Calculated properties

crystal & symmetry & functional & result \\
\hline
In6AlSb7 & I-4m2, #119 & PBEsol & elastic stiffness constant C44 28.14 GPa; Poisson's ratio (Voigt–Reuss–Hill average) 0.289; Vickers hardness (empirical model) 3.260 GPa; polycrystalline longitudinal elastic wave velocity vl 3.637 km/s; polycrystalline shear wave velocity 1.980 km/s; Debye temperature ΘD from the average sound velocity 203.4 K \\
Ag2Al7 & P-31m, #162 & EAM (force field) & elastic stiffness constant C44 25.14 GPa; Poisson's ratio (Voigt–Reuss–Hill average) 0.367; polycrystalline longitudinal elastic wave velocity vl 5.410 km/s; polycrystalline shear wave velocity 2.477 km/s; Debye temperature ΘD from the average sound velocity 325.4 K \\
MgAl2TiO6 & R3, #146 & rigid-ion Morse (force field) & elastic stiffness constant C44 80.81 GPa; Poisson's ratio (Voigt–Reuss–Hill average) 0.295; polycrystalline longitudinal elastic wave velocity vl 9.383 km/s; polycrystalline shear wave velocity 5.063 km/s; Debye temperature ΘD from the average sound velocity 797.6 K \\
PdNi2Ga & P4/mmm & MACE-MPA-0 (machine-learned potential) & elastic stiffness constant C44 93.93 GPa; Poisson's ratio (Voigt–Reuss–Hill average) 0.313; polycrystalline longitudinal elastic wave velocity vl 5.184 km/s; polycrystalline shear wave velocity 2.706 km/s; Debye temperature ΘD from the average sound velocity 385.9 K \\